DFT results

crystal & system & theory & remark & log10(r$_{net}$ / s⁻¹) per site at 150 °C, competing reactions neglected & log10(r$_{net}$ / s⁻¹) per site at 250 °C, competing reactions neglected & log10(r$_{net}$ / s⁻¹) per site at 350 °C, competing reactions neglected & log10(r$_{net}$ / s⁻¹) per site at 450 °C, competing reactions neglected \\
\hline
clean TiN(100) & reaction IiPr → C9H15N2* + H* (by C-H scission, on the surface's metal atoms; IiPr = 1,3-diisopropylimidazol-2-ylidene), at a gas pressure of 10 Pa, in a 1.16 nm² simulation cell & transition-state theory on rev-vdW-DF2//r2SCAN+rVV10 & this method missed its lab check on sticking probabilities; assumes that the H is carried off; crowded by its periodic images & -6.0 & -2.6 & -1.9 & -1.8 \\
β-phase Si$_{3}$N$_{4}$(0001) covered by 6.0 OH and 6.0 NH per nm² & reaction O-H* + Hf(MeCp)2Me(OMe) → O-Hf(MeCp)2Me* + MeOH (Hf(MeCp)2Me(OMe) = methoxo(methyl)bis(methylcyclopentadienyl)hafnium), at a gas pressure of 10 Pa, in a 1.50 nm² simulation cell & transition-state theory on ωB97M-V//r2SCAN+rVV10 & r2SCAN+rVV10 missed its lab check on sticking probabilities; the slab has a lower form & -0.8 & -1.6 & -2.1 & -2.5 \\